With SevenNet-l3i5 (machine-learned potential), we obtain for the (010) face of Al2LiNaO4 (C2/m, No. 12) (thickness t = 7.1 Å) a surface energy of 1.60 J/m2.
Calculations on an isolated sheet of Al2SSe with DFT (PBEsol) (remark: doubtful) yield an ionization potential of 5.33 eV.
Calculations on the (110) surface of rock-salt CaTe (Fm-3m) (8.9 Å film) with PBE+D3(BJ) yield an ionization potential of 4.43 eV.
With HSE03, we obtain for C4Cs3CuIrRb (P3m1, No. 156) (remark: doubtful: it includes the strain energy of another functional's geometry) an energy of mixing from Rb4IrCuC4 and Cs4IrCuC4 in the P-3m1 structure of 2.905 meV/atom.
With DFT (PBE), we obtain for the (111) face of HfRh3 (Pm-3m, No. 221) (thickness t = 9.1 Å) a surface energy of 2.08 J/m2.
With DFT-LDA, we obtain for a neutral missing silicon atom in Ge2N4Si (I-42d, No. 122) (supercell size: 28 atoms) a net spin moment of the cell of 4 μB and a largest spin moment on one atom of 0.684 μB.
With DFT (PBE), we obtain for the (111) face of bcc K (thickness t = 7.6 Å) a surface energy of 0.13 J/m2. When K (bcc, Im-3m) is measured, the mean surface energy is 0.149 J/m².
With DFT (PBEsol), we obtain for a neutral aluminum antisite on the nickel site in Al5CuNi4 (P4/m, No. 83) (supercell size: 30 atoms) a density of states within about 0.4 eV of the Fermi level of 0.281 states/eV per atom.